Computed values

Within PET-MAD-S 1.6 (machine-learned potential), Nb₁₆AgAu (C2/m) is found to have a frequency of the lowest Γ-point optical mode (negative values denote imaginary frequencies) of 54.57 1/cm.